In2Al2GaBAs6 in Cm / r2SCAN meta-GGA / formation energy from the elements: -0.31 eV per atom
ScZrV2P2 in I4mm / DFT (PBEsol) / formation energy from the elements: -1.19 eV per atom
CdPbSSe in P3m1 / DFT (PBEsol) / formation energy from the elements: -0.53 eV per atom
Sn3Ge3SeSTe4 in Cm / DFT (PBEsol) / formation energy from the elements: -0.23 eV per atom
Na2HOCl in P4mm / r2SCAN+D3(BJ) / formation energy from the elements: -1.74 eV per atom
Ga2Mo3TiC2 in P3m1 / r2SCAN+SOC / formation energy from the elements: -0.38 eV per atom
TaRu2Ag in I-4m2 / MACE-MPA-0 (machine-learned potential) / formation energy from the elements: 0.16 eV per atom
ZrNiF6 in R-3 / HSE06 hybrid DFT / formation energy from the elements: -3.40 eV per atom
Fr2GeCl4 in I4/mmm / r2SCAN+SOC / formation energy from the elements: -1.68 eV per atom
AlRhF6 in R-3 / vdW-DF / formation energy from the elements: -2.82 eV per atom
NbHf3C2N2 in Pmm2 / BEEF-vdW / formation energy from the elements: -1.28 eV per atom
Ru2HfAs2 in I4/mmm / LAK (remark: doubtful: it includes the strain energy of another functional's geometry) / formation energy from the elements: -0.34 eV per atom
PbGe4SeTe4 in I4/mmm / rev-vdW-DF2 / formation energy from the elements: -0.23 eV per atom
V2Zr4C3 in P31m / SevenNet-l3i5 (machine-learned potential) / formation energy from the elements: -0.54 eV per atom
RbKH2F4 in I422 / DFT-LDA / formation energy from the elements: -2.50 eV per atom
V4SnC2Se in P-6m2 / MS2 (remark: doubtful: it includes the strain energy of another functional's geometry) / formation energy from the elements: -0.48 eV per atom